Simulation summary

RbSrSb [P4/nmm] / PET-OMat-S+D3(BJ) (machine-learned potential) / E_f: -0.75 eV per atom
alpha-NiMoO4 [#12] / optB88-vdW (remark: doubtful: it includes the strain energy of another functional's geometry) / E_f: -1.80 eV per atom [experiment: formation enthalpy -251.3 kcal/mol (298 K)]
CaRu2GeAs [#107] / SevenNet-l3i5 (machine-learned potential) / E_f: -0.61 eV per atom
CuTa2O6 [#2] / GGA-PBEsol / E_f: -2.32 eV per atom
Y2MoWAs6 [#6] / MS-B86bl / E_f: -0.19 eV per atom
La3Pt2NiIn3 [#189] / OFR2 (remark: doubtful: it includes the strain energy of another functional's geometry) / E_f: -0.90 eV per atom
HfZr2TiN4 [#156] / PET-MAD-S 1.6 (machine-learned potential) / E_f: -1.91 eV per atom
BaIrAs2 [#63] / PET-OMat-S (machine-learned potential) / E_f: -0.70 eV per atom
Sc3Zr3MnSb2 [#189] / GGA-PBEsol (remark: doubtful: it relaxed to a cell whose proportions differ from the given one's by over 8%) / E_f: -0.55 eV per atom
Rh3Cu [#187] / PET-MAD-S 1.6 (machine-learned potential) / E_f: 0.04 eV per atom
Cr5Al [#123] / GGA-PBEsol (remark: doubtful) / E_f: 0.00 eV per atom
Cr23C6 [Fm-3m] / DFT-LDA (remark: doubtful: it includes the strain energy of another functional's geometry) / E_f: -0.13 eV per atom [experiment: formation enthalpy -341 kJ/mol (298.15 K, oxygen-saturated carbide, third-law CO equilibrium)]
BaInP [#62] / GGA-PBEsol / E_f: -0.79 eV per atom
YSc2InN4 [#74] / r²SCAN / E_f: -1.56 eV per atom
BaCa3Pd [#107] / GGA-PBEsol / E_f: -0.28 eV per atom
AgAlSe2 [#33] / r2SCAN+SOC (remark: doubtful: it includes the strain energy of another functional's geometry) / E_f: -0.74 eV per atom